[DFT (PBEsol)] Σ3 [1-10]((11-1)/(-1-15)) asymmetric tilt GB of fcc Au (remark: the same calculation in r2SCAN missed its lab check; a lower structure may exist): grain boundary formation energy = 0.415 J m-2
[RPBE] Σ = 51 (117) STGB (tilt axis [1-10]) in fcc-Cu (remark: the same calculation in r2SCAN missed its lab check): grain boundary formation energy = 0.654 J m-2
[r2SCAN meta-GGA] asymmetric 40.5° grain boundary (5 -14 3)/(-5 -13 6) (Σ23) in fcc Ag (remark: not checked against measurements): GBE = 0.6 J m-2
[RPBE] (40-43) TB in WC-type MoP (remark: not checked against measurements): grain boundary formation energy = 1.558 J m-2
[r2SCAN meta-GGA] the Σ7 (111) twist grain boundary in fluorite NiSi2 (remark: not checked against measurements): GBE = 0.797 J m-2, area-normalised excess volume = 0.33 Å
[DFT (PBEsol)] Σ19 (32-50) twin boundary in WC-type TaN (remark: not checked against measurements; a lower structure may exist): grain boundary formation energy = 2.167 J m-2
[DFT (PBEsol)] Σ9 (110)/(-7-78)[1-10] asymmetric tilt grain boundary in bcc W (remark: the same calculation in r2SCAN missed its lab check): grain boundary formation energy = 2.814 J m-2
[HSE06 hybrid DFT] (021)-oriented twin boundary within monoclinic ZrO2 (remark: not checked against measurements; a lower structure may exist; may depend on the cell's size): grain boundary formation energy = 1.461 J m-2